The band of the O-H stretch of weakly hydrogen-bonded OH bonded to Si (2 modes per cell) at the reacting site before the step O-HfCl3* + MeNH2 → O-HfCl2(NHMe)* + HCl (earlier: HfCl4 binds at O-H and loses Cl as HCl) on SiO$_{2}$(101) (α-cristobalite, 4.9 single silanols/nm²) (1.6 nm² supercell) was studied in rev-vdW-DF2 (remark: not checked against measurements), where its infrared band strength per cell for out-of-plane polarisation equals 77 km/mol.